First-principles data

ZnInGaTeSe3 [P1], (0 0 1) facet, outermost layer a half layer of Te, subsurface Se, from the bulk band edges / HSE / IP 6.29 eV